With r2SCAN+rVV10, we obtain for Ta6TeSe2 [C2/m, monoclinic] a Ta 5d PDOS at EF (states/eV/Ta atom) of 0.86, a Te 5s PDOS at EF (states/eV/Te atom) of 0.019, a Te 5p PDOS at EF (states/eV/Te atom) of 0.24 and a Se 4p PDOS at EF (states/eV/Se atom) of 0.12.
Calculations on Co2SrP4 [I4/mmm, tetragonal] with r2SCAN meta-GGA yield a density of states at the Fermi level of 0.44 per eV per atom.